Computed values

At the r2SCAN level, Heusler Fe<sub>2</sub>VSi shows a shear modulus of 131 GPa and a Young's modulus of 325 GPa.
At the r2SCAN level, Sc6Si10O29 [P-1] shows a density of 3.30 g/cm³, an energy above competing phases of 25 meV/atom and a cohesive energy of 6.71 eV/atom.
According to HSE06, ScAl<sub>3</sub>O<sub>6</sub> [Cm, no. 8] has a calculated least direct gap of 6.37 eV.
According to r2SCAN, Fe<sub>2</sub>Rh<sub>3</sub>Al [P-3m1, no. 164] has a formation energy of -0.5 eV/atom.
At the HSE06 level, BiTa<sub>7</sub>O<sub>19</sub> [P-6c2, no. 188] (remark: without LO-TO splitting) shows a highest zone-center phonon frequency of 1010 cm-1.
According to r2SCAN+rVV10, a (10-1)-oriented surface of Cu<sub>2</sub>CdGeTe<sub>3</sub>S [Cm, no. 8] (remark: may be polar) has a surface energy of 0.5 J/m2.
According to r2SCAN+rVV10, MgBeSb<sub>4</sub> [F222, no. 22] has a density of 5.38 g/cm³ and a cohesive energy of 2.81 eV/atom.
According to HSE06, Mg<sub>2</sub>Si<sub>5</sub>N<sub>8</sub> [Cc, no. 9] has a calculated band gap of 4.7 eV.
At the r2SCAN level, SrCaN4 [P4/mmm] shows a formation energy of -0.6 eV/atom.
At the r2SCAN+U level, CoCrB<sub>2</sub>O<sub>6</sub> [C2/c, no. 15] shows a shear modulus of 173 GPa and a Young's modulus of 428 GPa.
At the r2SCAN+U, Reuss's bound at 300 K level, Mo<sub>2</sub>Si<sub>2</sub>O<sub>7</sub> [C2/m, no. 12] shows a Reuss bulk modulus at 300 K by r2SCAN+U of 172.4 GPa.
According to rev-vdW-DF2, germanium diselenide [R-3m, no. 166] has a volume of 23 Å³/atom.
At the r2SCAN level, Mg2BeN2 [I4/mmm] shows a bulk modulus of 99 GPa.
According to r2SCAN, CsGa<sub>3</sub>F<sub>9</sub> [P6/mmm, no. 191] has a formation energy of -2.8 eV/atom.
According to r2SCAN, AcPaO4 [I41/amd] has a net magnetic moment of 0.0 μB/atom.
At the Boltzmann equation in PET-MAD, on a structure that the potential relaxed and DFT didn't level, Li<sub>3</sub>Bi<sub>3</sub>Te<sub>2</sub>O<sub>12</sub> [Ia-3d, no. 230] (temperature: 300) shows a mean lattice thermal conductivity at 300 K by the Boltzmann equation in a learned potential of 1.33 W/(m K), a lattice thermal conductivity in its best direction at 300 K by the Boltzmann equation in a learned potential of 1.33 W/(m K), a lattice thermal conductivity in its worst direction at 300 K by the Boltzmann equation in a learned potential of 1.33 W/(m K), a ratio of the best direction's lattice thermal conductivity to the worst's at 300 K by the Boltzmann equation in a learned potential of 1.00, a mean lattice thermal conductivity with one isotope of each element at 300 K by the Boltzmann equation in a learned potential of 1.33 W/(m K) and a mean width of the phonons, as a share of their frequency, at 300 K by the Boltzmann equation in a learned potential of 6.17 %.